Computed values

Ga2In3AsSb4 (space group R3m, No. 160); optB88-vdW; electronic DOS in a window of about ±0.2 eV centered on the Fermi energy 0.054 states/eV per atom